Calculations on Bi4S4I3Cl (space group No. 6) with SevenNet-0+D3(BJ) (machine-learned potential) yield a shear modulus (Hill average) of 9.15 GPa, a Young's modulus (Hill average) of 24.15 GPa, a highest zone-centre vibration of the computed cell of 269.0 cm⁻¹, an energy of mixing from BiSCl and BiSI in the Pnma structure of 6.652 meV/atom, a Poisson's ratio (Hill average) of 0.320 and a longitudinal speed of sound in a polycrystal of 2.280 km/s.

Calculations on Sc2FeCoO6 (space group R3) with DFT (PBEsol) yield a shear modulus (Hill average) of 79.06 GPa, a Young's modulus (Hill average) of 210.2 GPa, an elastic constant C11 of 328.7 GPa, an elastic constant C12 of 186.9 GPa, an elastic constant C13 of 143.3 GPa and an elastic constant C33 of 267.6 GPa.